Within r2SCAN, Co4Ga3Ge (space group P4/mmm) is found to have a maximum ρλ over the transport axes of 30.3 ×10⁻¹⁶ Ω m² and a spin polarization of the current of 22 %.

Within r2SCAN, Mg4Au3Bi (space group R-3m, no. 166) is found to have a maximum ρλ over the transport axes of 14.4 ×10⁻¹⁶ Ω m².

Within r2SCAN, Co2RhIr2 (space group Cmmm, no. 65) is found to have a maximum ρλ over the transport axes of 23.8 ×10⁻¹⁶ Ω m².

CaIr2GaAs (space group P4/nmm) was studied in r2SCAN, where its maximum ρλ over the transport axes equals 20.9 ×10⁻¹⁶ Ω m².